| Crystal | Symmetry | Theory | Remark | Result |
|---|---|---|---|---|
| Ra2GdNbO6 | Fm-3m | r²SCAN | - | NN Nb–O separation 2.01 Å; NN Gd–O separation 2.29 Å; NN Ra–O separation 3.04 Å |
| MnNiPdAu | I-4m2 | r²SCAN | - | abs(CQ) for Ni 9.14 MHz; highest NQR transition frequency for Ni 4.57 MHz; Vzz(Pd) 2.42 ×10²¹ V/m²; asymmetry parameter of the electric field gradient at Pd 0.00; abs(CQ) for Pd 38.6 MHz; highest NQR transition frequency for Pd 11.6 MHz |
| CeVCl6 | C2/m | r2SCAN+U+rVV10 | - | m(Ce) 0.90 Bohr magnetons; m(V) 1.83 Bohr magnetons |
| RbCrBr3 | P-1 | HSE | - | theoretical E_gap 2.8 eV |
| Rb2YInI6 | R3 | r2SCAN+rVV10 | - | Rb 4p orbital occupancy per atom 6.0; occupied Rb 4p band centre relative to the VBM -10.75 eV; Y 4d orbital occupancy per atom 1.8; In 5s orbital occupancy per atom 1.9; occupied In 5s band centre relative to the VBM -2.61 eV; In 5p orbital occupancy per atom 1.0 |
| Mg3Pt3Zn2 | Immm | r²SCAN | metallic, and in good metals electrons carry most of the heat | ratio of bulk to shear moduli (K/G) 2.25; longitudinal speed of sound 4.33 km/s; transverse speed of sound 2.29 km/s; mean acoustic wave velocity 2.56 km/s; θD 307 K; glass limit of κ_lat 0.81 W m⁻¹ K⁻¹ |
| Bi2CuPdO6 | P21/c | r2SCAN+U | - | NN Cu–O separation 1.97 Å; NN Pd–O separation 2.00 Å; NN Bi–O separation 2.28 Å |
| TaO(PO4) | Cc | r²SCAN | - | mean Bader charge on tantalum atoms 3.14 e; mean Bader charge on phosphorus atoms 3.92 e; mean Bader charge on oxygen atoms -1.41 e |
| CuSnF6 | C2/c | r²SCAN | - | CBM effective mass 7.20 m_e |
| K4ZnCl6 | R-3c | r2SCAN+SOC | - | spin-splitting energy ΔE (VB) 0.00 meV; k-linear spin-splitting coefficient of the valence band 0.00 eV Å; energy separation of the spin-split conduction bands 0.00 meV; CB spin-splitting coefficient α 0.00 eV Å |
| LaCrAsO | P4/nmm | r²SCAN | - | elastic shear modulus 36.7 GPa; Young's modulus 95.3 GPa; Poisson's ratio 0.30; crystallographic density Dx 6.19 g/cc; modulus of hydrostatic compression 78.0 GPa; universal anisotropy index (5G_V/GR + KV/KR − 6) 0.76 |
| V2Pd8As | Immm | r²SCAN | - | cell volume per atom 15 A^3/atom |
| BaCoN3 | C2/m | r2SCAN shifted to the HSE06 gap | - | long-wavelength refractive index 2.49; high-frequency dielectric constant 6.20; n(589 nm) 3.07; Δn(λ → ∞) 1.298; birefringence Δn at 589 nm 1.623; direct absorption onset at α = 1 μm⁻¹ 2.10 eV |
| TaMnCoIr | Pmmm | r²SCAN | - | average imaginary part of the interband relative permittivity (800–2500 nm) 20 |
| Mg5Pd | Cmmm | r²SCAN | - | density of states at the Fermi level 0.28 per eV per atom |
| RbK2Au3P2 | R-3m | r2SCAN+rVV10 | - | mean Bader charge on rubidium atoms 0.79 e; mean Bader charge on potassium atoms 0.78 e; mean Bader charge on gold atoms -0.36 e; mean Bader charge on phosphorus atoms -0.64 e |